Calculated properties

Formula	Space group	System	Method	Remark	Result	lab value
(010) NiSi surface	Pmmn, no. 59	8.2 Å film	vdW-DF2	-	specific surface energy 1.10 J m-2	-
InAl2P3	P3m1, no. 156	Pb-for-Al substitution (site 2 of 2), 1 in 8	B3LYP	-	computed largest energy gap near the Fermi level 0.420 eV; computed gap between the highest occupied and lowest unoccupied levels 0.000 eV	-
Cr3Mo3Si2	R32, no. 155	-	DFT-PBEsol	doubtful: it includes the strain energy of another functional's geometry	energy of mixing ΔE_mix (reference states: Cr3Si and Mo3Si, both in space group Pm-3n) 42.29 meV per atom	-
Hg2ZnTe3	-	(010)-cut slab, about 13 Å thick ({110} on the underlying cubic axes), with Se for the outermost Te	HSE06@PBE	-	VBM depth below vacuum 5.36 eV	-
(100) monoclinic AlNbO4 surface	-	11.6 Å film	DFT (r2SCAN)	-	electron affinity χ 4.25 eV	-
TiBr4	C2/c, no. 15	-	DFT (r2SCAN)	-	computed largest energy gap near the Fermi level 1.947 eV; computed gap between the highest occupied and lowest unoccupied levels 1.947 eV	-
CuPt-ordered GaAlAs2	R3m	(11-20) surface, 18.0 Å film	DFT (r2SCAN)	doubtful: it includes the strain energy of another functional's geometry	specific surface energy 0.81 J m-2	-
zincblende CdO	-	Ga-for-Cd substitution, 1 in 16	DFT-PBEsol	-	computed gap between the highest occupied and lowest unoccupied levels 0.000 eV	-
RhAuPb4	I422	-	PET-OMAD-S (machine-learned potential)	-	Hill-averaged shear modulus GH 19.23 GPa; Young's modulus E in the Hill approximation 53.09 GPa; elastic stiffness c11 99.78 GPa; elastic stiffness c12 61.28 GPa; elastic stiffness c13 57.75 GPa; elastic stiffness c33 114.1 GPa	-
In2CO	P3m1	(11-20) surface, 5.6 Å film	DFT-PBEsol	-	computed Eg 0.00 eV	-
Cd3Se2S	Cc, no. 9	-	optB88-vdW	doubtful: it includes the strain energy of another functional's geometry	energy of mixing ΔE_mix (reference states: CdSe and CdS, both in space group F-43m) 2.858 meV per atom	-
(001) MgAg2 surface	Cmcm, no. 63	4.8 Å film	DFT-PBEsol	-	electronic DOS in a window of about ±0.2 eV centered on the Fermi energy 0.416 states/eV per atom	-
ZnSiO3	R3c, no. 161	-	DFT-PBEsol	-	ρ_calc 5.567 g/cm³; average nearest-neighbor distance 1.823 Å; length of lattice vector a 4.858 Å; c 12.39 Å; average nearest-neighbor distance around Si (CN = 6) 1.809 Å	ZnSiO3 (amorphous): density 3.86 g/cm³ (glass)
(11-20) hcp Re surface	-	9.7 Å film	MACE-MPA-0 (machine-learned potential)	-	specific surface energy 3.28 J m-2	-
ordered In0.8Ga0.2As	Imm2, no. 44	-	DFT (r2SCAN)	doubtful: the gap is so narrow that the bands may be crossed or inverted	computed Eg 0.14 eV	In0.8Ga0.2As (alloy, F-43m): band gap 0.51 eV (film, 300 K, direct, epitaxial single crystal on (100) GaAs, n = 1e17 to 1e18 cm-3, electroreflectance)
HfGeO4	Pc	-	MACE-MPA-0+D3(BJ) (machine-learned potential)	-	Hill-averaged shear modulus GH 84.78 GPa; Young's modulus E in the Hill approximation 221.6 GPa; frequency of the highest optical mode at Γ in the computed cell 758.6 cm⁻¹; ν (Hill average) 0.307; longitudinal wave speed cL in a polycrystal 6.060 km s⁻¹; polycrystalline shear wave velocity 3.198 km s⁻¹	-